Calculated properties

DFT (r2SCAN) run on PtSiS [P213, no. 198] finished: elastic tensor component C11 = 327 GPa, elastic tensor component C12 = 75.6 GPa, elastic tensor component C44 = 75.1 GPa